Simulation summary

CuCl(110), reaction Cu* + en(g) → Cu(en)* (en = ethylenediamine) at a top Cu atom (originally bonded to 3 Cl), 1.60 nm² cell by HSE06-D3(BJ)//r2SCAN+rVV10 (remark: not checked against measurements; the whole slab distorted, so it may not be the real surface) -> ligand-uptake reaction energy -0.78 eV
amorphous ZrF4, reaction ZrH2* + F* + SiH4(g) → ZrH3* + SiH3F(g) at a top Zr atom (originally bonded to 6 F), 1.39 nm² cell by r2SCAN+rVV10 (remark: not checked against measurements; one site of one small amorphous model) -> ligand-uptake reaction energy 0.81 eV
bare β-Ga2O3(010), reaction Ga* + iPrOH(g) → Ga(OiPr)* + H* (on O) at a top Ga atom (originally bonded to 3 O), 1.37 nm² cell by ωB97M-V//r2SCAN+rVV10 (remark: not checked against measurements; a state may be metastable; the surface is metastable, as it has a lower form) -> ligand-uptake reaction energy -3.18 eV
fivefold-coordinated site on GaF3(01-12), reaction Ga(C2H5)2* + F* + Zn(C2H5)2(g) → Ga(C2H5)3* + ZnF(C2H5)(g) at a top Ga atom (originally bonded to 5 F), 2.01 nm² surface cell by RPBE//r2SCAN+rVV10 (remark: not checked against measurements; a state may be metastable) -> ligand-uptake reaction energy 0.19 eV